compound  case  functional  remark  result
SiO2 on Si(001)  Si dangling bond (backed by three Si, a centre of the Pb family) near the interface, 0.9 Å into the Si from interface 1, total charge 0, reaction: Si-Cl + H2O → Si-OH + HCl  r2SCAN+rVV10 + transition-state theory with a kT/h prefactor  one path at one site in one model; not checked against measurements  common logarithm of the forward rate coefficient in s⁻¹, with zero-point correction, at 125 °C -4.8; common logarithm of the forward rate coefficient in s⁻¹, with zero-point correction, at 400 °C 2.6
a Si dangling bond (backed by two Si and one O) near the interface of HfSiO4 on Si(001)  0.6 Å into the Si from interface 2, the lower (001) face of Si against HfSiO4, total charge 0, reaction: Si-H + H′2 → Si-H′ + HH′  HSE06 + transition-state theory with a kT/h prefactor  one path at one site in one model; this method missed its lab check  common logarithm of the forward rate coefficient in s⁻¹, with zero-point correction, at 125 °C -12.0; common logarithm of the forward rate coefficient in s⁻¹, with zero-point correction, at 400 °C -1.6; log10(k_rev/s⁻¹) with zero-point energy correction at 125 °C -12.7; log10(k_rev/s⁻¹) with zero-point energy correction at 400 °C -2.0
regular Si-O bond near the Si4O5N2/Si(001) interface  1.4 Å into the amorphous Si4O5N2 from interface 1, total charge 0, reaction: among the atoms of Si-O + HF, a step that breaks F-H and forms Si-F and O-H  RPBE + transition-state theory with a kT/h prefactor  one path at one site in one model; a more direct path may be much lower; not checked against measurements  common logarithm of the forward rate coefficient in s⁻¹, with zero-point correction, at 125 °C -10.9; common logarithm of the forward rate coefficient in s⁻¹, with zero-point correction, at 400 °C -1.0; log10(k_rev/s⁻¹) with zero-point energy correction at 125 °C 2.2; log10(k_rev/s⁻¹) with zero-point energy correction at 400 °C 6.8
•Ge≡Ge3 defect near the GeO2/Ge(001) interface  1.5 Å into the Ge from interface 2, total charge 0, reaction: Ge-H + H2O → Ge-OH + H2  HISS + transition-state theory with a kT/h prefactor  one path at one site in one model; not checked against measurements  common logarithm of the forward rate coefficient in s⁻¹, with zero-point correction, at 125 °C -12.5; common logarithm of the forward rate coefficient in s⁻¹, with zero-point correction, at 400 °C -1.9
vacant N site near the interface of SiO2 on both polar faces of Al0.25Ga0.75N  0.7 Å into the Al0.25Ga0.75N from interface 2, the N face, (000-1), of Al0.25Ga0.75N against SiO2, total charge +2, reaction: H in the N vacancy → the vacancy + H on a nearby anion  r2SCAN + transition-state theory with a kT/h prefactor  one path at one site in one model; may include a change elsewhere in the stack; not checked against measurements  common logarithm of the forward rate coefficient in s⁻¹, with zero-point correction, at 125 °C -6.9; common logarithm of the forward rate coefficient in s⁻¹, with zero-point correction, at 400 °C 1.4
near-interface O vacancy in HfO2/Ge(001)  0.4 Å into the amorphous HfO2 from interface 1, the upper (001) face of Ge against HfO2, total charge 0, reaction: the O vacancy + H2 → 2 H on its cations  HSE06 + transition-state theory with a kT/h prefactor  one path at one site in one model; the bonds that change differ from those named; not checked against measurements  common logarithm of the forward rate coefficient in s⁻¹, with zero-point correction, at 125 °C -5.4; common logarithm of the forward rate coefficient in s⁻¹, with zero-point correction, at 400 °C 2.3; log10(k_rev/s⁻¹) with zero-point energy correction at 125 °C -10.9; log10(k_rev/s⁻¹) with zero-point energy correction at 400 °C -0.9
near-interfacial nitrogen vacancy in the HfO2/GaN(0001) system  1.5 Å into the GaN from interface 1, the Ga face, (0001), of GaN against HfO2, total charge +2, reaction: H in the N vacancy → the vacancy + H on a nearby anion  r2SCAN + transition-state theory with a kT/h prefactor  one path at one site in one model; an end point may not be fully relaxed; the reactants have a lower arrangement; not checked against measurements  common logarithm of the forward rate coefficient in s⁻¹, with zero-point correction, at 125 °C -10.7; common logarithm of the forward rate coefficient in s⁻¹, with zero-point correction, at 400 °C -0.8
ordinary bond between two Si atoms near the boundary between SiO2 and Si0.75Ge0.25(001) epitaxially strained to Si  1.5 Å into the Si0.75Ge0.25 from interface 1, total charge 0, reaction: Si-Si + H2 → Si-H + H-Si  r2SCAN + transition-state theory with a kT/h prefactor  one path at one site in one model; not checked against measurements  common logarithm of the forward rate coefficient in s⁻¹, with zero-point correction, at 125 °C 0.9; common logarithm of the forward rate coefficient in s⁻¹, with zero-point correction, at 400 °C 6.0; log10(k_rev/s⁻¹) with zero-point energy correction at 125 °C -3.3; log10(k_rev/s⁻¹) with zero-point energy correction at 400 °C 3.5
non-defective Al-O bond near the Al2SiO5-on-GaN(0001) interface  1.4 Å into the amorphous Al2SiO5 from interface 1, the Ga face, (0001), of GaN against Al2SiO5, total charge 0, reaction: Al-O + H2 → Al-H + H-O  r2SCAN+rVV10 + transition-state theory with a kT/h prefactor  one path at one site in one model; the bonds that change differ from those named; not checked against measurements  common logarithm of the forward rate coefficient in s⁻¹, with zero-point correction, at 125 °C -19.1; common logarithm of the forward rate coefficient in s⁻¹, with zero-point correction, at 400 °C -5.8; log10(k_rev/s⁻¹) with zero-point energy correction at 125 °C 7.8; log10(k_rev/s⁻¹) with zero-point energy correction at 400 °C 10.1
O vacancy in the vicinity of the a-SiO2/a-Hf0.5Zr0.5O2 interface  5.4 Å into the amorphous SiO2 from interface 1, total charge 0, reaction: Si-Si + H2 → Si-H + H-Si  HSE06 + transition-state theory with a kT/h prefactor  one path at one site in one model; not checked against measurements  common logarithm of the forward rate coefficient in s⁻¹, with zero-point correction, at 125 °C -31.0; common logarithm of the forward rate coefficient in s⁻¹, with zero-point correction, at 400 °C -12.9
an N dangling bond (backed by two Ga and one Al) near the interface of Si3N4 on the polar faces of Al0.25Ga0.75N  0.9 Å into the Al0.25Ga0.75N from interface 2, the N face, (000-1), of Al0.25Ga0.75N against Si3N4, total charge +1, reaction: N-H + H on an anion → bare N + H2  HSE06 + transition-state theory with a kT/h prefactor  one path at one site in one model; a lower spin state wasn't relaxed; not checked against measurements  common logarithm of the forward rate coefficient in s⁻¹, with zero-point correction, at 125 °C -58.6; common logarithm of the forward rate coefficient in s⁻¹, with zero-point correction, at 400 °C -29.2
missing O atom near the interface of noncrystalline SiO2 with the β-Ga2O3(-201) surface  0.9 Å into the β-Ga2O3 from interface 2, total charge +1, reaction: H in the O vacancy → the vacancy + H on a nearby anion  r2SCAN + transition-state theory with a kT/h prefactor  one path at one site in one model; not checked against measurements  common logarithm of the forward rate coefficient in s⁻¹, with zero-point correction, at 125 °C -5.4; common logarithm of the forward rate coefficient in s⁻¹, with zero-point correction, at 400 °C 2.3
oxygen monovacancy in the near-interface region of HfO2/SiO2 on (001) Si0.75Ge0.25 under Si-matched in-plane strain  1.2 Å into the amorphous SiO2 from interface 1, the upper (001) face of Si0.75Ge0.25 against SiO2, total charge 0, reaction: Si-Si + HF → Si-F + H-Si  HISS + transition-state theory with a kT/h prefactor  one path at one site in one model; may include a change elsewhere in the stack; not checked against measurements  common logarithm of the forward rate coefficient in s⁻¹, with zero-point correction, at 125 °C 2.5; common logarithm of the forward rate coefficient in s⁻¹, with zero-point correction, at 400 °C 7.0; log10(k_rev/s⁻¹) with zero-point energy correction at 125 °C -34.9; log10(k_rev/s⁻¹) with zero-point energy correction at 400 °C -15.1
Si dangling bond back-bonded to two Si and one O near the Al2O3/Si(001) interface  0.6 Å into the Si from interface 1, the upper (001) face of Si against Al2O3, total charge 0, reaction: Si-H → bare Si + H on a nearby anion  HISS + transition-state theory with a kT/h prefactor  one path at one site in one model; the same calculation in HSE06 missed its lab check  common logarithm of the forward rate coefficient in s⁻¹, with zero-point correction, at 125 °C -13.9; common logarithm of the forward rate coefficient in s⁻¹, with zero-point correction, at 400 °C -2.7
SiO2 on Si0.5Ge0.5(001) strained to the silicon lattice  Si dangling bond (backed by two Si and one Ge, a centre of the Pb family) near the interface, 0.9 Å into the Si0.5Ge0.5 from interface 1, total charge 0, reaction: Si-H → bare Si + H in a nearby bond  HISS + transition-state theory with a kT/h prefactor  one path at one site in one model; more than one step, with one saddle converged; the same calculation in HSE06 missed its lab check  common logarithm of the forward rate coefficient in s⁻¹, with zero-point correction, at 125 °C -22.4; common logarithm of the forward rate coefficient in s⁻¹, with zero-point correction, at 400 °C -7.7
normal In-O bond in the near-interface region of Al2O3 on cation-terminated In0.5Ga0.5As(001)  0.5 Å into the amorphous Al2O3 from interface 1, the upper cation-terminated (001) face of In0.5Ga0.5As against Al2O3, total charge 0, reaction: among the atoms of In-O + H2, a step that breaks As-In, As-In, Ga-O, In-O and H-H and forms In-O, In-O, Ga-H and O-H  HSE06 + transition-state theory with a kT/h prefactor  one path at one site in one model; a more direct path may be much lower; not checked against measurements  common logarithm of the forward rate coefficient in s⁻¹, with zero-point correction, at 125 °C 6.4; common logarithm of the forward rate coefficient in s⁻¹, with zero-point correction, at 400 °C 9.3